Calculated properties

GaCr4Se8 (space group F-43m) | DFT-r2SCAN | cell volume per atom: 21.7 Å³/atom
Li₆Mn₁₅O₃₂ (space group No. 2) | r²SCAN+U | formation enthalpy: -1.94 eV atom⁻¹
Hf₃Re(001) slab (space group No. 71) | DFT-PBEsol | vacuum work function: 2.90 eV
HfIr₇N₁₆ (space group No. 1) | DFT-r2SCAN | calculated VBM–CBM gap: 0.00 eV
Ba₂GaN(101) slab (space group No. 62) | DFT-r2SCAN | vacuum work function: 2.36 eV
NbVO₅ (space group No. 62) | DFT-r2SCAN | modulus of elasticity in shear: 43 GPa | modulus of elasticity in tension: 115 GPa
Mg₂HgS₃ (space group No. 43) | DFT (LDA) | density ρ: 4.22 g cm⁻³ | energy above the convex hull of competing phases: 60 meV/atom
Sr₂Zn₅Si₃(100) slab (space group No. 99) | DFT-r2SCAN | specific surface energy: 0.99 J/m^2
Sc₂FeAl₄Si₂(001) slab (space group No. 139) | DFT-r2SCAN | vacuum work function: 3.37 eV
YSc₂O₄ (space group No. 63) | DFT-r2SCAN | B0: 184 GPa
α-Ga2O3 (space group R-3c), neutral O vacancy | DFT-HSE06 | change in total supercell magnetisation on introducing a vacancy: 0.00 μ_B
Cs₂CdTe₂(100) slab (space group No. 72) | r²SCAN+rVV10 | specific surface energy: 0.25 J/m^2